crystal, system, functional, remark, result
"fluorinated (010)-oriented beta-phase Ga2O3, fluorine areal density 11.6×10¹⁴ cm⁻²", "ligand transfer F* + AlH(CH3)2 → H* + AlF(CH3)2, which hands H to a top Ga atom (originally bonded to 3 F and 2 O), 1.37 nm² cell", r2SCAN+rVV10, "not checked against measurements; the surface is metastable, as it has a lower form", energy of the most stable bound configuration located relative to reactants at infinite separation -3.23 eV; energy of the separated products relative to the most strongly bound state found 2.18 eV
the gas-phase dissociation Mo(CO)5(py) → Mo(CO)4(py) + CO, py: pyridine, PBE0-D3(BJ)//ωB97X-D3(BJ), not checked against measurements, BDE at 0 K 1.64 eV